| crystal | space group | case | method | remark | result |
|---|---|---|---|---|---|
| Co4B6O13 | #217 | neutral B vacancy defect, 46-site supercell | DFT-r2SCAN | not the ground state | mean outward shift of the defect site's first shell of neighbours 0.203 Å; largest shift of a host atom 0.218 Å |
| Al9MoNbTa | #8 | neutral antisite Ta on the Al sublattice (next to 8 Al, 3 Mo and 1 Ta), 36-site supercell | DFT-r2SCAN | - | mean outward shift of the defect site's first shell of neighbours 0.013 Å; largest shift of a host atom 0.140 Å |
| In3Ag4Au5 | #8 | neutral In vacancy defect (next to 3 Ag, 5 Au and 4 In), 36-site supercell | DFT-r2SCAN | - | mean outward shift of the defect site's first shell of neighbours -0.074 Å; largest shift of a host atom 0.222 Å |
| HgS | P42/mnm | neutral S vacancy, 32-atom cell | DFT-r2SCAN | - | mean outward shift of the defect site's first shell of neighbours -0.130 Å; largest shift of a host atom 0.774 Å |
| Ti3NbHfC5 | #107 | neutral Ti vacancy defect (site 2 of 3), 50-site supercell | DFT-r2SCAN | - | mean outward shift of the defect site's first shell of neighbours 0.085 Å; largest shift of a host atom 0.102 Å |
| ordered In0.5Al0.5S | #62 | neutral antisite Al on the In sublattice, 32-site supercell | r2SCAN+rVV10 | - | mean outward shift of the defect site's first shell of neighbours -0.102 Å; largest shift of a host atom 0.121 Å |
| ordered GeS0.25Te0.75 | #8 | neutral S vacancy defect (site 1 of 2), 32-site supercell | DFT-HSE06 | - | mean outward shift of the defect site's first shell of neighbours -0.057 Å; largest shift of a host atom 0.952 Å |
| Al2PdIr2FeTi2 | #115 | neutral antisite Ti on the Ir sublattice (14-fold site), 32-site supercell | DFT-r2SCAN | doubtful | mean outward shift of the defect site's first shell of neighbours 0.027 Å; largest shift of a host atom 0.070 Å |
| Ti2CuAl | Pmmm | neutral Ti-on-Cu antisite, 32-atom cell | DFT-r2SCAN | - | mean outward shift of the defect site's first shell of neighbours 0.050 Å; largest shift of a host atom 0.147 Å |
| Au2Sr2Ge3 | #11 | neutral Ge vacancy defect (3-fold site), 28-site supercell | DFT-r2SCAN | - | mean outward shift of the defect site's first shell of neighbours 0.090 Å; largest shift of a host atom 0.615 Å |
| SrCaMnO4 | I4mm | neutral Ca-on-Mn antisite, 28-atom cell | DFT-r2SCAN | - | mean outward shift of the defect site's first shell of neighbours 0.197 Å; largest shift of a host atom 0.384 Å |
| MoTa3S7Se | #160 | neutral Ta vacancy defect (site 3 of 3), 36-site supercell | rVV10 | - | mean outward shift of the defect site's first shell of neighbours 0.008 Å; largest shift of a host atom 0.066 Å |
| 1T-PdSe2 | - | neutral Pd vacancy defect, 27-site supercell | r2SCAN+rVV10 | - | mean outward shift of the defect site's first shell of neighbours 0.061 Å; largest shift of a host atom 0.069 Å |
| Sn5Cu4Au2Pd | #156 | neutral antisite Pd on the Sn sublattice (site 5 of 5), 36-site supercell | DFT-r2SCAN | - | mean outward shift of the defect site's first shell of neighbours -0.040 Å; largest shift of a host atom 0.167 Å |
| GaAl5N4P2 | Cm | neutral P vacancy (site 2 of 2), 24-atom cell | DFT-r2SCAN | - | mean outward shift of the defect site's first shell of neighbours -0.151 Å; largest shift of a host atom 0.300 Å |
| Ca2LaCu4Ga2 | C2/m | neutral Ga vacancy, 27-atom cell | DFT-r2SCAN | - | mean outward shift of the defect site's first shell of neighbours -0.029 Å; largest shift of a host atom 0.206 Å |
| Ir5Sc2B4 | #69 | neutral B vacancy defect, 33-site supercell | DFT-r2SCAN | - | mean outward shift of the defect site's first shell of neighbours -0.009 Å; largest shift of a host atom 0.150 Å |
| Ga4AlAs4Sb | R3m | neutral Ga vacancy (site 1 of 4), 30-atom cell | DFT-r2SCAN | - | mean outward shift of the defect site's first shell of neighbours -0.224 Å; largest shift of a host atom 0.442 Å |
| SnCuZr | #186 | neutral Zr vacancy defect, 36-site supercell | DFT-r2SCAN | - | mean outward shift of the defect site's first shell of neighbours -0.021 Å; largest shift of a host atom 0.170 Å |
| Al3Co2Ti | #123 | neutral antisite Ti on the Co sublattice, 24-site supercell | DFT-r2SCAN | - | mean outward shift of the defect site's first shell of neighbours 0.119 Å; largest shift of a host atom 0.146 Å |
| NbTi4CN4 | #160 | neutral Ti vacancy defect (site 3 of 4), 40-site supercell | DFT-r2SCAN | - | mean outward shift of the defect site's first shell of neighbours 0.075 Å; largest shift of a host atom 0.145 Å |
| ZnCoO2 | #7 | neutral Co vacancy defect, 32-site supercell | DFT-PBEsol | - | mean outward shift of the defect site's first shell of neighbours 0.214 Å; largest shift of a host atom 0.339 Å |
| ordered Zr0.2Ti0.8Fe | #123 | neutral antisite Ti on the Zr sublattice, 40-site supercell | DFT-r2SCAN | doubtful: the result may have an error that comes from the set-up or the analysis | mean outward shift of the defect site's first shell of neighbours -0.038 Å |
| Mg2Cd4ZnSe7 | R3m | neutral Cd vacancy (site 3 of 4), 42-atom cell | DFT-r2SCAN | - | mean outward shift of the defect site's first shell of neighbours -0.173 Å; largest shift of a host atom 0.234 Å |